Computed values

compound, system, method, remark, result
a regular Si-Si bond near the interface of SiO2 on Si0.75Ge0.25(001) strained to Si, "1.5 Å into the Si0.75Ge0.25 from interface 1, total charge 0, reaction: Si-Si + H2 → Si-H + H-Si", DFT-HSE06, one path at one site in one model; not checked against measurements, forward barrier 1.12 eV; reverse barrier 1.44 eV; reaction energy (final less initial state) -0.32 eV
"unsaturated bond on a Si atom bonded to three other Si atoms, close to the interface of HfSiO₄ on Si(001)", "0.6 Å into the Si from interface 1, the upper (001) face of Si against HfSiO4, total charge +1, reaction: Si-H + H in a bond of the channel → bare Si + H2", DFT-r2SCAN, one path at one site in one model; the H2 is bound to the site; the reactants have a lower arrangement; the same calculation in HSE06 missed its lab check, forward barrier 0.76 eV; reaction energy (final less initial state) 0.31 eV